First-principles data

orthorhombic Nb8Ge (Fmmm); r²SCAN; principal component of the electric field gradient at the germanium site: -1.93 ×10²¹ V/m²; asymmetry parameter of the electric field gradient at Ge: 0.58; absolute value of the nuclear quadrupole coupling constant of germanium: 9.17 MHz; Ge NQR frequency ν_NQR (highest line): 1.49 MHz